Calculated properties

Calculations on a Zn atom (bonded to 4 O; 3.73 Å from the defect) at an O vacancy holding two H (charge +2; as one H on metal and a hydroxyl; the missing O was bonded to 4 Zn; nearest metals Zn at 1.9 Å, Zn at 2.0 Å, Zn at 2.2 Å, Zn at 2.4 Å and Zn at 2.7 Å) in amorphous In-Zn oxide (In:Zn = 1:5) with LAK on r2SCAN geometries (remark: such values missed their lab check; a learned potential made the glass) yield a ⁶⁷Zn quadrupole coupling constant (C_Q) of 29.6 MHz. Calculations on a Zn atom (bonded to 3 O and 1 H; to 4 O without the defect; 1.67 Å from the defect) at interstitial H (charge -1; as H on metal; nearest metals Zn at 1.6 Å, Zn at 1.7 Å, Ga at 3.3 Å, Zn at 3.4 Å and Zn at 3.5 Å) in amorphous oxide of Ga and Zn in the atomic ratio 1:5 with r2SCAN (remark: such values missed their lab check; a learned potential made the glass; usually not the lowest form at this charge; includes a lasting rearrangement of the glass) yield a ⁶⁷Zn quadrupole coupling constant (C_Q) of 27.5 MHz and an EFG asymmetry parameter η of 0.35. Calculations on a Zn atom (bonded to 5 O; to 4 O without the defect; 2.14 Å from the defect) at an O vacancy (charge +2; the missing O was bonded to 2 In and 2 Zn; nearest metals Zn at 2.1 Å, Zn at 2.3 Å, In at 2.4 Å, In at 2.4 Å and Zn at 2.8 Å) in amorphous In-Zn oxide (In:Zn = 1:2) with HSE06 on r2SCAN geometries (remark: such values missed their lab check; a learned potential made the glass; includes a lasting rearrangement of the glass) yield a ⁶⁷Zn quadrupole coupling constant (C_Q) of 21.0 MHz. Calculations on a Zn atom (bonded to 4 O at 1.88 to 2.10 Å) in amorphous oxide of Ga and Zn in the atomic ratio 1:1 (quenched, defect-free, sample ID 8) with r2SCAN (remark: such values missed their lab check; a learned potential made the glass) yield a ⁶⁷Zn quadrupole coupling constant (C_Q) of -27.1 MHz and an EFG asymmetry parameter η of 0.56. With HSE06 on r2SCAN geometries, we obtain for a Zn atom (bonded to 4 O at 1.98 to 2.13 Å) in amorphous oxide of Ga and Zn in the atomic ratio 2:1 (quenched, defect-free, sample ID 4) (remark: such values missed their lab check; a learned potential made the glass) a ⁶⁷Zn quadrupole coupling constant (C_Q) of -22.3 MHz. With r2SCAN, we obtain for a Zn atom (bonded to 5 O at 1.95 to 2.33 Å) in amorphous mixed oxide of indium, gallium and zinc in the atomic proportions 1:3:2 (quenched, defect-free, sample ID 6) (remark: such values missed their lab check; a learned potential made the glass) a ⁶⁷Zn quadrupole coupling constant (C_Q) of 21.1 MHz and an EFG asymmetry parameter η of 0.52. Calculations on a Zn atom (bonded to 4 O; 2.35 Å from the defect) at interstitial H (charge +1; as a hydroxyl; nearest metals Zn at 2.3 Å, Zn at 2.5 Å, In at 2.6 Å, In at 2.9 Å and Zn at 2.9 Å) in amorphous oxide of In and Zn in the atomic ratio 1:3 with HSE06 on r2SCAN geometries (remark: such values missed their lab check; a learned potential made the glass; includes a lasting rearrangement of the glass) yield a ⁶⁷Zn quadrupole coupling constant (C_Q) of 25.7 MHz. Calculations on a Zn atom (bonded to 5 O; 3.29 Å from the defect) at an O vacancy holding one H (charge +1; as H on metal; the missing O was bonded to 1 Ga and 2 Zn; nearest metals Ga at 1.7 Å, Zn at 1.9 Å, Zn at 3.3 Å, Zn at 3.3 Å and Ga at 3.3 Å) in amorphous oxide of Ga and Zn in the atomic ratio 1:2 with LAK on r2SCAN geometries (remark: such values missed their lab check; a learned potential made the glass) yield a ⁶⁷Zn quadrupole coupling constant (C_Q) of -18.6 MHz. With HSE06 on r2SCAN geometries, we obtain for a Zn atom (bonded to 4 O; 3.48 Å from the defect) at an O vacancy holding one H (charge -1; as H on metal; the missing O was bonded to 4 In; nearest metals In at 1.8 Å, In at 1.9 Å, In at 2.1 Å, In at 2.8 Å and Ga at 3.7 Å) in amorphous mixed oxide of indium, gallium and zinc in the atomic proportions 5:1:3 (remark: such values missed their lab check; a learned potential made the glass; it may ionize in a larger cell; metals trap two of the electrons, and in HSE06 such forms are almost never as stable as charge +1; the sign means little, as η is near 1) a ⁶⁷Zn quadrupole coupling constant (C_Q) of -24.2 MHz. Calculations on a Zn atom (bonded to 5 O at 1.92 to 2.33 Å) in amorphous mixed oxide of indium, gallium and zinc in the atomic proportions 1:1:2 (quenched, defect-free, sample ID 8) with r2SCAN (remark: such values missed their lab check; a learned potential made the glass) yield a ⁶⁷Zn quadrupole coupling constant (C_Q) of 22.9 MHz and an EFG asymmetry parameter η of 0.53. Calculations on a Zn atom (bonded to 4 O at 1.95 to 2.04 Å) in amorphous oxide of In and Zn in the atomic ratio 1:1 (quenched, defect-free, sample ID 5) with HSE06 on r2SCAN geometries (remark: such values missed their lab check; a learned potential made the glass) yield a ⁶⁷Zn quadrupole coupling constant (C_Q) of 17.7 MHz. Calculations on a Zn atom (bonded to 4 O at 1.89 to 2.09 Å) in amorphous mixed oxide of indium, gallium and zinc in the atomic proportions 1:4:1 (quenched, defect-free, sample ID 8) with r2SCAN (remark: such values missed their lab check; a learned potential made the glass) yield a ⁶⁷Zn quadrupole coupling constant (C_Q) of 23.9 MHz and an EFG asymmetry parameter η of 0.72.